| crystal | symmetry | system | experiment | theory | lowest direct Eg^QP (G0W0 from r2SCAN) [eV] | r2SCAN-based G0W0 direct–fundamental gap difference [eV] |
|---|---|---|---|---|---|---|
| CsLiCdS2 | No. 119 | - | - | G0W0@r²SCAN | 3.89 | 0.00 |
| Na3YSc2O6 | No. 12 | - | - | G0W0@r²SCAN | 7.12 | 0.13 |
| RbNaTiO3 | Cmcm | - | - | G0W0@r²SCAN | 6.34 | 0.08 |
| defect chalcopyrite CdAl2S4 | - | start: r²SCAN | band gap = 4.2 eV (tetragonal, approximate) | G0W0@r²SCAN | 4.64 | 0.04 |